Calculated properties

compound; system; functional; d(B–O) of the new bond in the product [angstrom]; d(H–O) of the new bond in the product [angstrom]
α-cristobalite SiO2(101) with 4.9 single silanols per nm²; "reaction O-BH2* + H2O → O-BH(OH)* + H2 (co-reactant's ligand exchange; following O-H* + BH3 → O-BH2* + H2; the grafted B is bonded to one O of the surface), 1.63 nm² cell"; r²SCAN+rVV10; 1.38; 0.96